First-principles data

Crystal; Case; Theory; Remark; Result
amorphous 2:1:3 indium-gallium-zinc oxide; "O atom (bonded to 1 In and 3 Zn; 3.38 Å from the defect) at an O vacancy holding one H (charge +1; as H on metal; the missing O was bonded to 1 In, 1 Ga and 2 Zn; nearest metals Zn at 1.8 Å, Zn at 1.9 Å, In at 2.2 Å, Ga at 2.3 Å and Zn at 3.4 Å)"; HSE06 on r²SCAN geometries; "such values missed their lab check; a learned potential made the glass"; ¹⁷O quadrupole coupling constant (C_Q) 2.62 MHz
the reaction AlH(CH3)2* → Al(CH3)2* + H* on Al/Ni-terminated NiAl(110) precovered with 3.0 Me-amd per nm²; 1.64 nm² cell, Me-amd: N,N'-dimethylacetamidinate; harmonic transition-state theory on RPBE//rev-vdW-DF2; the reactant is unbound in this method, so this means little; "log10 of the forward rate constant in s⁻¹ at 200 °C 13.0; log10 of the forward rate constant in s⁻¹ at 300 °C 13.1; log10 of the forward rate constant in s⁻¹ at 400 °C 13.1"
C substituting for O, with H added, near the a-Al2O3/a-InGaZnO4 interface; 0.1 Å from interface 2 on the amorphous InGaZnO4 side; HSE; "one site in one model; its depth differs with its charge"; "total spin magnetization in charge state 0 1 Bohr magnetons; largest atomic Hirshfeld spin population, on C, charge state 0 0.57 Bohr magnetons"
β-gallium oxide; Ga-site Be adjacent to Ga-site Li, charge -2, spin 1/2, on the Ga site with 4 O at a mean 1.84 Å and the Ga site with 6 O at a mean 2.00 Å, about C1 symmetry, nucleus: Ga with 4 O at 1.82 to 1.88 Å, 1.88 Å from the atom with the most spin; PBEsol on HSE06 geometries; -; "nuclear quadrupole coupling constant (NQCC) of gallium-69 23.2 MHz; ∫(ρ↑ − ρ↓) dV over the atom's Voronoi cell -0.005 electrons"
amorphous 3:1:2 indium-gallium-zinc oxide; "O atom (bonded to 2 In and 2 Zn; to 3 In and 1 Zn without the defect; 2.24 Å from the defect) at interstitial H (charge -1; as H on metal; nearest metals Zn at 1.7 Å, In at 1.8 Å, In at 2.8 Å, In at 2.8 Å and Ga at 3.4 Å)"; r²SCAN; "such values missed their lab check; a learned potential made the glass; usually not the lowest form at this charge; the sign means little, as η is near 1"; "¹⁷O quadrupole coupling constant (C_Q) -1.94 MHz; asymmetry ηQ of the quadrupole coupling tensor 0.93"
gaseous Nb((CH3)3CNH)(N(CH3)2)3(CH3O); -; ωB97X-D3(BJ); -; total dipole moment 0.62 D
hydroxylated monoclinic HfO2(-111) slab carrying 2.3 bridging and 2.3 terminal OH groups per square nanometer; "band of the bend of OH bonded to two Hf (mixed with the Hf-O stretch of OH bonded to two Hf; the 4th highest in wavenumber of 4 such; one mode per cell) at the reacting site after the step O-HfCl3* + H2O → O-HfCl2(OH)* + HCl (earlier: HfCl4 binds at O-H and loses Cl as HCl), supercell cross-section 1.3 nm²"; rev-vdW-DF2; "not checked against measurements; the product may have lower forms"; IR band intensity per simulation cell (electric field along the surface normal) 13 km/mol
substrate-free Hf0.5Zr0.5O2 film 6 cation layers thick, cut parallel to the (001) plane of the monoclinic P21/c crystal; Hf–Zr plane-alternated film, 2×1 periodicity, bare, 2 In_Hf and 1 V_O per cell of area 53 Å², dopants in the second cation layer on the lower-vacuum-level side of the undoped film; r²SCAN+rVV10; "not checked against measurements; includes a lasting rearrangement of the host"; "E_sol per In (bixbyite In2O3 → monoclinic HfO2) 0.661 eV per In; dopant-induced change in the vacuum energy difference across the slab (surface with higher E_vac before doping minus the opposite surface) -0.36 eV"